With r²SCAN, we obtain for the (11-20) facet of PdTl [No. 194] a specific surface energy of 0.66 J/m2.

Calculations on LaZrN2 [No. 166] with r2SCAN+rVV10 yield a magnetization M of 0.00 μ_B/atom.

Calculations on the (021) facet of YZr3N4 [No. 65] with RPBE (remark: on (021), O next to Y, H to N and Y) yield a dissociation barrier of adsorbed H2O (RPBE) of 0.12 eV and a H2O dissociation TS energy (RPBE) of -0.32 eV.

Calculations on NaLiTe [No. 129] with TDDFT on the F centre (PBE0, in an embedded cluster) yield a TDDFT ⟨E_abs⟩ of the F center of 2.23 eV, a TD-DFT energy of the lowest component of the F-centre absorption band of 2.032 eV and a F-band splitting from TDDFT of 0.29 eV.